r2SCAN predicts that ZrFe4Ni (space group F-43m) has a density of states at the Fermi energy of 1.02 per eV per atom. r2SCAN gives SrLaZn10 (space group Pmmm) a spectral extent of optical hyperbolicity of 0.00 eV and a mean interband ε″ (800–2500 nm) of 34. r2SCAN predicts that Cu2GaAlSe4 (space group I-42m) has a Vzz at the Se nucleus of -16.1 ×10²¹ V/m² and an electric field gradient asymmetry η at the selenium nucleus of 0.94. r2SCAN predicts that HfZn2Sn (space group P4/mmm) has a ħω_p of 5.97 eV, a root mean square (RMS) electron velocity on the Fermi surface of 8.81 ×10⁵ m/s, a resistivity–mean free path product (ρλ) of 13.5 ×10⁻¹⁶ Ω m², an ωp,min of 5.96 eV, a maximum plasma energy ħω_p of 5.97 eV and a figure of merit ρλ along the optimal transport axis of 13.5 ×10⁻¹⁶ Ω m². r2SCAN predicts that YSeF (space group Cmcm) has a B/G ratio of 2.38, a longitudinal sound velocity of 4.43 km s⁻¹, a sound velocity vT (shear mode) of 2.30 km s⁻¹, an average elastic wave velocity vm of 2.57 km s⁻¹, a TD of 274 K and a lower limit of lattice thermal conductivity of 0.64 W/(m K). r2SCAN predicts that Co3FeS8 (space group R-3) has a mean Bader charge on cobalt atoms of 0.73 e, a mean Bader charge on iron atoms of 0.82 e and a mean Bader charge on sulfur atoms of -0.38 e. r2SCAN gives Ca2Si8PoO20 (space group I422) a cell volume per atom of 13.1 Å³/atom. r2SCAN gives Ba2Pt2In (space group C2/c) an E_form of -0.85 eV per atom.